G0W0@r2SCAN + r2SCAN relaxation energies run on alpha-quartz silicon dioxide (space group P3₂21, #154), Na at the Si position (NaSi) (remark: the host's gap may be too narrow; the carriers probably lie mostly on the host's atoms; not converged with the cell's size; not checked against measurements) finished: (1+/0) charge transition level above the VBM = 4.01 eV, (0/1-) charge transition level above the VBM = 3.94 eV
r²SCAN run on low-density a-InGaZnO₄ model with ρ = 4.75 g·cm⁻³, O atom (bonded to 1 In, 1 Ga and 1 Zn; to 1 In, 1 Ga and 2 Zn without the defect; 2.38 Å from the defect) at an O vacancy (charge +2; the missing O was bonded to 2 In and 1 Zn; nearest metals In at 2.5 Å, Zn at 2.6 Å, In at 2.7 Å, Ga at 3.3 Å and Ga at 3.6 Å) (remark: not checked against measurements; a learned potential made the glass; the structure isn't a minimum in HSE06; includes a lasting rearrangement of the glass; without the cell's charged background, about 0.2 eV higher per unit of positive charge; with the core hole its sign may differ) finished: O 1s binding energy shift without final-state effects, relative to the O average in the defect-free film = 0.30 eV, initial-state ΔBE(O 1s) vs. the same atom without the defect = 0.43 eV